{"formula": "cubic MnFe₇", "sg": "Im3̄m", "xc": "r2SCAN meta-GGA", "average atomic basin volume of manganese from Bader analysis [Å³]": 11.6, "average atomic basin volume of iron from Bader analysis [Å³]": 12.2}
{"formula": "rhombohedral Ag₆Ga₂Al₃", "sg": "R3̄m", "xc": "r2SCAN meta-GGA", "average atomic basin volume of silver from Bader analysis [Å³]": 18.8, "average atomic basin volume of gallium from Bader analysis [Å³]": 16.2, "average atomic basin volume of aluminum from Bader analysis [Å³]": 12.9}
{"formula": "Mg4AuGe", "sg": "P4/mmm", "xc": "r2SCAN meta-GGA", "average atomic basin volume of magnesium from Bader analysis [Å³]": 7.6, "average atomic basin volume of gold from Bader analysis [Å³]": 51.1, "average atomic basin volume of germanium from Bader analysis [Å³]": 48.7}
{"formula": "monoclinic CuHgZnF₆", "sg": "C2/c", "xc": "r²SCAN+U", "average atomic basin volume of copper from Bader analysis [Å³]": 9.0, "average atomic basin volume of mercury from Bader analysis [Å³]": 18.8, "average atomic basin volume of zinc from Bader analysis [Å³]": 8.5, "average atomic basin volume of fluorine from Bader analysis [Å³]": 13.9}